First-principles data

r²SCAN + T-matrix and Boltzmann transport gives Cu on Si's site in 4H-SiC (P63mc) (4H polytype, hexagonal (h) Si site, neutral, 3 unpaired electrons, 1e20 defects/cm³, averaged over directions) (remark: this method missed its lab check; leaves out scattering by the defect's spin or reorientation) a lattice thermal conductivity at 300 K (free paths limited by boundaries to 20 nm) of 24.8 W/(m K), a lattice thermal conductivity at 300 K (free paths limited by boundaries to 100 nm) of 52.3 W/(m K) and a lattice thermal conductivity at 300 K (free paths limited by boundaries to 1000 nm) of 93.1 W/(m K).
r²SCAN + T-matrix and Boltzmann transport predicts that Ge on Mg's site in MgO (Fm-3m) (neutral) (remark: this method missed its lab check) has a lattice thermal conductivity at 300 K (1e17 defects/cm³) of 53.8 W/(m K), a lattice thermal conductivity at 300 K (1e18 defects/cm³) of 53.5 W/(m K), a lattice thermal conductivity at 300 K (1e19 defects/cm³) of 51.6 W/(m K), a lattice thermal conductivity at 300 K (1e20 defects/cm³) of 40.9 W/(m K) and a lattice thermal conductivity at 300 K (1e21 defects/cm³) of 20.2 W/(m K).
r²SCAN + T-matrix and Boltzmann transport predicts that As_{Ga} in zinc blende GaP (defect charge +2, carrier-phonon scattering not included) (remark: this method missed its lab check on dopants that give free carriers; the defect's scattering is probably a little low) has a lattice thermal conductivity at 300 K (1e17 defects/cm³) of 104 W/(m K), a lattice thermal conductivity at 300 K (1e18 defects/cm³) of 103 W/(m K), a lattice thermal conductivity at 300 K (1e19 defects/cm³) of 100 W/(m K), a lattice thermal conductivity at 300 K (1e20 defects/cm³) of 80.6 W/(m K) and a lattice thermal conductivity at 300 K (1e21 defects/cm³) of 41.5 W/(m K).
PBEsol (partly with r²SCAN force constants) + T-matrix and Boltzmann transport gives As on Ga's site in wurtzite GaN (P63mc) (neutral, 1e20 defects/cm³, averaged over directions) (remark: the same calculation in r2SCAN missed its lab check) a lattice thermal conductivity at 300 K (with only the defect's mass change) of 222 W/(m K) and a lattice thermal conductivity at 300 K (with only the defect's force-constant change) of 103 W/(m K).
PBEsol (partly with r²SCAN force constants) + T-matrix and Boltzmann transport predicts that Ge_{Ga} in GaInO4Zn (R3m, rhombohedral) (ordered cell, q = +1, no phonon-electron scattering, n_def = 1e20 cm⁻³, isotropic average) (remark: the same calculation in r2SCAN missed its lab check on dopants that give free carriers; the defect's scattering is probably a little low; the real, disordered material conducts heat much less well) has a lattice thermal conductivity at 300 K (free paths limited by boundaries to 20 nm) of 5.35 W/(m K), a lattice thermal conductivity at 300 K (free paths limited by boundaries to 100 nm) of 9.60 W/(m K) and a lattice thermal conductivity at 300 K (free paths limited by boundaries to 1000 nm) of 16.3 W/(m K).
PBEsol (partly with r²SCAN force constants) + T-matrix and Boltzmann transport gives S_{Si} in Si-I (net charge +2 per defect, number density 1 x 10^20/cm^3, scattering by free charge carriers excluded) (remark: the same calculation in r2SCAN missed its lab check on dopants that give free carriers; from a small supercell, whose images affect the defect strongly) a lattice thermal conductivity at 300 K (free paths limited by boundaries to 20 nm) of 13.3 W/(m K), a lattice thermal conductivity at 300 K (free paths limited by boundaries to 100 nm) of 28.6 W/(m K) and a lattice thermal conductivity at 300 K (free paths limited by boundaries to 1000 nm) of 55.0 W/(m K).
PBEsol (partly with r²SCAN force constants) + T-matrix and Boltzmann transport predicts that Ta on Al's site in wurtzite AlN (P63mc) (charge +2, no free-carrier scattering, 1e20 defects/cm³, averaged over directions) (remark: the same calculation in r2SCAN missed its lab check on dopants that give free carriers) has a lattice thermal conductivity at 300 K (with only the defect's mass change) of 113 W/(m K).
HSE06 (partly with r²SCAN force constants) + T-matrix and Boltzmann transport gives Y_{Ga} in monoclinic Ga2O3 (octahedral Ga site, neutral charge state, defect concentration 1 × 10²⁰ cm⁻³, lattice parameters b < c < a) (remark: the same calculation in r2SCAN missed its lab check) a lattice thermal conductivity at 300 K (along a) of 10.7 W/(m K), a lattice thermal conductivity at 300 K (along b) of 17.0 W/(m K) and a lattice thermal conductivity at 300 K (perpendicular to a and b) of 14.0 W/(m K).